DFT results

Compound & Case & Functional & Remark & e²qQ/h for ¹⁷O [MHz] & Spin density integrated over the atom's Voronoi cell [electrons] \\
\hline
low quartz (silicon dioxide) & $\mathrm{B_{i}}$, charge +2, spin 1/2, about C1 symmetry, nucleus: O with 1 B at 1.52 Å and 2 Si at 1.70 to 1.75 Å, 1.52 Å from the atom with the most spin & r2SCAN on HSE06 geometries & this charge is never the stable one & 6.28 & 0.053 \\